Simulation summary

## ZrSnS2Se2 (Cm), -2.4% isotropic strain within the (100) plane
r2SCAN+D3(BJ) results
atomic volume: 23.9 Å³ per atom

## SrMgTi2O6 (Fm-3m)
GGA-PBEsol results
ΔEf: -2.90 eV per atom

## Cu2ZnO4 (I41/a)
r²SCAN results
computed lowest direct bandgap: 0.613 eV

## RuNiSi4 (R-3m)
SevenNet-l3i5 (machine-learned potential) results
ΔEf: -0.40 eV per atom

## Ge5Si (P3m1), +1% isotropic strain within the (0001) plane
PET-MAD-S 1.6 (machine-learned potential) results
remark: without LO-TO splitting
maximum zone-center phonon frequency (no LO-TO splitting): 386 1/cm

## NiAsS3, sheet, on the lattice of NiPS3
GGA-PBE results
near-Fermi-level density of states (DOS, window half-width ≈ 0.2 eV): 0.524 states/eV per atom
electron spin polarization in an energy window around EF: 54.99 %
maximum local spin moment: 0.656 μB

## ScSbSeTe2 (R3m)
LDA results
compression modulus: 46 GPa

## TiGeO4 (F-43m), pressurized to 3 GPa
rigid-ion Morse (force field) results
lowest q = 0 optical phonon frequency ν_opt (minus sign if imaginary): -46.29 1/cm

## LaSi2NbO8 (I-4m2), at the lattice parameters of YSi2NbO8
r²SCAN results
remark: doubtful
effective mass of electrons: 2.70 m₀

## ordered Mg0.75Zn0.25O (Pm-3m)
r²SCAN results
ΔEf: -2.61 eV per atom

## ZrSiC2 (R3m), at the lattice parameters of TiSiC2
optB88-vdW results
effective mass of electrons: 0.44 m₀

## In5ScN6 (P31m)
GFN1-xTB (tight binding) results
compression modulus: 80 GPa